Calculated properties

Fm-3m ZrN(100) on R-3 MgPSe3(0001) was studied in r²SCAN+rVV10, where its shortest distance across equals 2.78 Å and its interface dipole equals -2.18 eV. Within r²SCAN+rVV10, a Pm$\bar{3}$m RuAl(110)/Cmc2$_{1}$ Si$_{2}$N$_{2}$O(110) junction is found to have a shortest distance across of 1.94 Å and an interface dipole of -0.354 eV. a P6$_{3}$/mmc Mg(0001)/I$\bar{4}$2m Cu$_{2}$CdGeSe$_{4}$(001) junction was studied in r²SCAN+rVV10, where its shortest distance across equals 2.51 Å and its interface dipole equals -0.939 eV. a R32 Ni$_{3}$S$_{2}$(10$\bar{1}$1)/Cmcm Ta$_{3}$N$_{5}$(001) junction was studied in r²SCAN+rVV10, where its shortest distance across equals 1.92 Å and its interface dipole equals 0.318 eV.